cubic Fe4LaP12 (space group Im-3, #204), neutral P antisite on the Fe site (P_Fe), 34-atom supercell by DFT-PBE => average outward relaxation of the first-neighbor shell around the defect 0.169 angstrom, largest host-atom relaxation distance 0.173 angstrom